DFT results

* MnNbP(010) surface (space group Pnma, orthorhombic), d<sub>slab</sub> = 7.2 Å: GGA-PBE WF 4.3 eV
* SnAuCu(001) surface (space group I4/mmm, tetragonal), d<sub>slab</sub> = 19.4 Å: GGA-PBEsol WF 4.5 eV
* Mo<sub>4</sub>Ta(0001) surface (space group R-3m, rhombohedral), d<sub>slab</sub> = 13.7 Å: SCAN WF 4.0 eV
* NiFeB(110) surface (space group Fmmm, orthorhombic), d<sub>slab</sub> = 3.6 Å: LDA WF 4.6 eV
* VTiSi<sub>4</sub>(010) surface (space group Amm2, orthorhombic), d<sub>slab</sub> = 5.2 Å: GGA-PBE WF 4.6 eV
* Y<sub>2</sub>C<sub>2</sub>IBr, neutral Br<sub>I</sub> in a sheet, supercell size: 24 atoms: GGA-PBEsol (remark: doubtful) WF 4.6 eV
* GST124, Pb<sub>Sb</sub> (site 2 of 2) in a sheet, with 25% lead: r²SCAN (remark: doubtful) WF 5.1 eV
* TaSiAs(100) surface (space group P4/nmm, tetragonal), d<sub>slab</sub> = 8.7 Å: r²SCAN WF 4.6 eV
* VNbO4 (space group I-4m2), (100) surface, 7.7 Å film: GGA-PBEsol WF 4.4 eV
* Co (space group Fm-3m), (111) surface, 4.0 Å film: GGA-PBEsol WF 5.2 eV [lab value: Co (fcc, Fm-3m): work function 5 eV]
* Li4Mg2AuGa (space group R3m), (11-20) surface, 4.6 Å film: GGA-PBE WF 3.3 eV
* WMo2C3 (space group P-6m2), (11-20) surface, 4.3 Å film: r2SCAN+SOC WF 4.4 eV
* AlGaTaSc, (110)-oriented slab, approximately 7 Å thick, indexed in the ordered unit cell, with Zn on the outermost Al sites: GGA-PBEsol WF 4.1 eV
* ReSTe(001) surface (space group F-43m, cubic), d<sub>slab</sub> = 15.3 Å: SCAN WF 4.8 eV
* zirconium digermanide(001) surface (space group Cmcm, orthorhombic), d<sub>slab</sub> = 5.7 Å: GGA-PBE WF 3.9 eV
* Pd2LiBi (space group Fm-3m), (110) surface, 6.8 Å film: GGA-PBEsol WF 4.1 eV
* MoLiC<sub>2</sub>(11-20) surface (space group R-3m, rhombohedral), d<sub>slab</sub> = 6.1 Å: r²SCAN WF 4.6 eV
* B19 IrW(100) surface, d<sub>slab</sub> = 8.9 Å: LDA WF 4.9 eV
* PtPd5Si3 (space group Amm2), (010) surface, 5.6 Å film: GGA-PBE WF 4.7 eV
* YCBr, 2D slab: GGA-PBEsol WF 4.6 eV
* MoPt (space group Pmma), (001) surface, 4.9 Å film: LDA WF 5.4 eV
* Bi<sub>3</sub>Pt<sub>2</sub>Sb(0001) surface (space group R-3, rhombohedral), d<sub>slab</sub> = 11.9 Å: optB88-vdW WF 4.4 eV
* Al<sub>2</sub>Mg(010) surface (space group Cmmm, orthorhombic), d<sub>slab</sub> = 18.9 Å: r²SCAN WF 3.8 eV
* ZrPtSi (space group Pnma), (010) surface, 5.9 Å film: GGA-PBE WF 4.4 eV